DFT (r2SCAN) predicts that a Ga atom (bonded to 4 O; 3.22 Å from the defect) at interstitial H (charge -1; as a hydroxyl; nearest metals Zn at 2.3 Å, Ga at 2.3 Å, Ga at 2.5 Å, Ga at 3.2 Å and Zn at 3.3 Å) in Ga-Zn-O in the amorphous phase (Ga:Zn at. ratio 1:1) (remark: such values missed their lab check; a learned potential made the glass; it may ionize in a larger cell; metals trap two of the electrons, and in HSE06 such forms are almost never as stable as charge +1; includes a lasting rearrangement of the glass) has a quadrupole coupling C_Q of ⁷¹Ga of 9.8 MHz and a field-gradient asymmetry η of 0.29.
r2SCAN+rVV10 predicts that a surface Ru atom (bonded to 6 Al and 4 Ru, and to C and O of the adsorbate; 0.1 Å above the adsorbate-free surface's top heavy atom) beside intact adsorbed EtCOOH on bare RuAl(110) surface (1.00 nm⁻² coverage) has a shortest bond length Ru-Al of 2.54 Å, a longest bond length Ru-Al of 2.72 Å, a shortest bond length Ru-Ru of 2.90 Å, a longest bond length Ru-Ru of 3.03 Å, a bond length Ru-C (to the adsorbate) of 2.07 Å and a bond length Ru-O (to the adsorbate) of 2.22 Å.
RPBE//rev-vdW-DF2 gives CH₂CNC(a) → CHCNC(a) + H(a) on the Ru(101̄5) facet (remark: not checked against measurements) a reaction energy (each species adsorbed separately) of 0.25 eV.
rev-vdW-DF2 gives Mo(CH₃)Cl₄/Mo(111) (remark: some starts fell apart, so it may be short-lived) a net Bader charge on the adsorbate of -1.59 e, a work function change on adsorption (one adsorbate per 1.2 nm²) of 0.32 eV and a highest harmonic wavenumber of the adsorbate of 3054 cm-1.
CCSD(T)//PBE0-D3(BJ) gives the gas-phase reaction CBr3 → CBr2 + Br a bond dissociation enthalpy at 298 K of 217.0 kJ/mol.
LAK on r2SCAN geometries predicts that an O atom (neighbours Zn at 1.97 Å (which has 4 O), Zn at 1.98 Å (4 O), In at 2.16 Å (6 O), In at 2.18 Å (5 O); 3.59 Å from the defect) at an O vacancy (charge +1; the missing O was bonded to 2 In and 1 Zn; nearest metals In at 2.0 Å, In at 2.0 Å, Zn at 2.2 Å, Zn at 3.1 Å and Ga at 3.1 Å) in low-density amorphous InGaZnO₄ (5.24 g/cm³) (remark: not checked against measurements; a learned potential made the glass; this form is never the stable one in HSE06) has an isotropic ¹⁷O hyperfine coupling of -51.8 MHz, a principal ¹⁷O hyperfine value (smallest in size) of -44.2 MHz, a principal ¹⁷O hyperfine value (middle in size) of -44.3 MHz and a principal ¹⁷O hyperfine value (largest in size) of -66.9 MHz.
ωB97X-D3(BJ) predicts that gaseous SnF(NH2)2 (name: diamidofluorotin) has a zero-point energy of 1.411 eV, a lowest harmonic wavenumber of 46 cm-1 and a highest harmonic wavenumber of 3635 cm-1.
optB88-vdW//rev-vdW-DF2 gives SiCl₄ adsorbed on the Si-terminated HfSi(210) surface (b < c < a) (remark: the same calculation in rev-vdW-DF2 missed its lab check) an adsorption energy (negative if bound) of -0.73 eV and a formation energy (against HCl(g), SiH4(g) and H2(g)) of -3.99 eV.
DFT (PBEsol) gives an isolated 3.99 nm thick (110) slab of CoAl [Pm3̄m] (at 300 K, for charge transport in the [001] direction in a slab of 20 atomic planes) (remark: not checked against measurements) a ballistic conductance per width (Fermi level shifted by -0.2 eV) of 25.3 G₀/nm, a ballistic conductance per width (Fermi level shifted by -0.1 eV) of 24.5 G₀/nm, a ballistic conductance per width (Fermi level shifted by +0.1 eV) of 31.0 G₀/nm and a ballistic conductance per width (Fermi level shifted by +0.2 eV) of 40.9 G₀/nm.
DFT (PBEsol) predicts that a substitutional N impurity at the S site (N_{S}) in 2H-MoS₂ [P6₃/mmc] (2H polytype, at the measured lattice, charge 0, C3v symmetry, local vibrational mode: the 2nd highest of 3, 2-fold degenerate) has a harmonic wavenumber of 559 cm-1.
transition-state theory on rev-vdW-DF2//r2SCAN+rVV10 predicts that RuO4 adsorbed on a full inhibitor layer of HCOOH (bound by HCOOH → CHO2* + ½ H2; 6.7 per nm²), less one molecule per cell, on Cu (111), bare (1.48 nm² periodic slab model) (remark: not checked against measurements; with estimated vibrations) has a Arrhenius activation energy of molecular desorption (250 °C) of 1.72 eV, a log10 of the rate constant of molecular desorption in s⁻¹ (150 °C) of -3.5, a log10 of the rate constant of molecular desorption in s⁻¹ (250 °C) of 0.4 and a log10 of the rate constant of molecular desorption in s⁻¹ (350 °C) of 3.1.
rev-vdW-DF2 gives loss of one H atom from adsorbed NH₃ to the surface, forming NH₂* and H*, on Si-terminated TaSi₂(101̄2) (remark: this method missed its lab check) an activation barrier from the adsorbed reactant of 1.05 eV and an energy of the transition state relative to the gas-phase reactant of 0.16 eV.
r2SCAN+rVV10 predicts that the reaction Ge2H6(g) → GeH3* + GeH3* (dissociative adsorption; GeH3 goes to the Si atom and GeH3 to the P atom) at the two atoms of one dimer (bare Si and bare P) on H-terminated Si(001)-(2×1) except at the reaction site (2.36 nm² simulation cell) (remark: this method missed its lab check on barriers) has an activation barrier (from the adsorbed state) of 0.61 eV, a transition-state energy (relative to the separated reactants) of 0.20 eV, a reverse barrier of 0.99 eV and an overall barrier (largest rise from any state to a later one) of 0.61 eV.
r2SCAN-D4//ωB97X-D3(BJ) predicts that the gas-phase dissociative electron attachment e⁻ + TaO(OMe)2 → Ta(OMe)2⁻ + O (remark: not checked against measurements; a ground state's spin is unsure) has a thermochemical threshold energy at 0 K of 7.74 eV.
r2SCAN+rVV10 gives O-substituted zinc blende Ga₀.₇₅Sc₀.₂₅N, 6.25% on anion sites, with 2.08% of cation sites vacant to compensate (zero pressure, one Ga₃₅Sc₁₂N₄₅O₃ SQS) a volume per cation site of 24.06 Å³.
transition-state theory on optB88-vdW//r2SCAN+rVV10 gives the reaction [C6H4N3]* + Mo(CO)6 → [C6H4N3]Mo(CO)5* + CO at a full inhibitor layer of benzotriazole (bound by benzotriazole + NH2* → C6H4N3* + NH3; 3.4 per nm²) on amorphous Si₃N₄ with 4.3 NH₂ and 4.3 NH per 100 Å² of surface (surface cell area 1.16 nm², p = 10 Pa) (remark: not checked against measurements; its edge-sharing tetrahedra may be unusually reactive; one patch of a glass that a learned potential made; other bonds change too; the slab has a lower form; with estimated vibrations) a Arrhenius activation energy of the reaction from the adsorbed state (250 °C) of 1.70 eV, a log10 of the rate constant of the reaction from the adsorbed state in s⁻¹ (250 °C) of -4.1, a log10 of the reverse rate constant in s⁻¹ (250 °C) of 7.6 and a log10 of the reaction probability per collision (250 °C) of -13.9.
rev-vdW-DF2//r2SCAN+rVV10 gives the etch step HCl(g) → Cl (on 1 Ta) + H (on 1 C) (HCl breaking its H-Cl bond) on bare TaC(100) surface (in-plane supercell area: 1.29 nm2) (remark: not checked against measurements) a reaction energy (from the separated reactants to the product) of -1.22 eV.
BEEF-vdW on rev-vdW-DF2 geometries gives an ordered monolayer of the amine C6H7N (R-NH2 → RNH2*, R = phenyl) on bare TiN(100) surface (coverage 3.74 molecules nm⁻², 1 per surface cell) (remark: not checked against measurements) a reaction energy per molecule (from the uncoated surface and the gas, negative if favourable) of -0.75 eV and a work function of the uncoated surface of 3.15 eV.
r2SCAN+rVV10 gives the band of the skeletal bend at Mo bonded to five F and O (one mode per cell) at the reacting site before the step O-MoF5* + H2O → O-MoF4(OH)* + HF (earlier: MoF6 binds at O-H and loses F as HF) on surface-hydroxylated α-Al₂O₃(0001) with bridge-bonded OH at an areal density of 15.3 nm⁻² (slab model with a cell area of 1.4 nm²) (remark: such values missed their lab check in r2SCAN+rVV10; less sure, as it couples to atoms that were held) a harmonic wavenumber of 316 cm-1 and a harmonic wavenumber with D in place of H of 314 cm-1.
DFT (r2SCAN) gives the polar Pca2₁ phase of HfO₂ with 6.25 cat.% Ce ((001) thin film, in-plane biaxial strain -3%, one Hf₃₀Ce₂O₆₄ quasirandom supercell, homogeneous ferroelectric switching along the polar/spacer layer-exchange path) (remark: the same calculation in r2SCAN+rVV10 missed its lab check; real films switch at far lower fields) an intrinsic coercive field from the path's steepest slope (forward) of 18.2 MV/cm and an intrinsic coercive field from the path's steepest slope (backward) of 18.2 MV/cm.
HSE06-D3//r2SCAN+rVV10 gives SiH3(NMe2) adsorbed on hydroxylated bixbyite Y2O3(111), with 3.1 bridging OH per nm² (coverage 0.52 per nm², intact) (remark: not checked against measurements) an adsorption energy (negative if bound) of -1.77 eV.
r2SCAN+rVV10//rev-vdW-DF2 predicts that the elementary step Rh(CH₂CHCH₂)(CO)₂* + O* → Rh(CH₂CHCH₂)(CO)* + CO₂* on Rh(211) (remark: the same calculation in rev-vdW-DF2 missed its lab check; the saddle is only one stage's, and another may be higher; DFT didn't follow the whole path; the slab's lower magnetic state isn't used) has an activation barrier from the separately adsorbed reactants of 1.56 eV.
PBEsol + defect scattering theory predicts that a substitutional Ta impurity at the Ti site (Ta_{Ti}) in TiSi₂ [Fddd] (a shortest, b intermediate, c longest) (remark: not checked against measurements) has a residual resistivity in the dilute limit (averaged over directions) of 1.30 μΩ cm per at.%.
a collision-limit estimate on r2SCAN-D4//PBE0-D3(BJ) gives the gas-phase reaction InH3(NH2Me) → InH3 + MeNH2 (remark: not checked against measurements) a log10 of an upper bound on the high-pressure rate constant in s⁻¹ (200 °C) of 7.2, a log10 of an upper bound on the high-pressure rate constant in s⁻¹ (300 °C) of 8.8 and a log10 of an upper bound on the high-pressure rate constant in s⁻¹ (400 °C) of 10.0.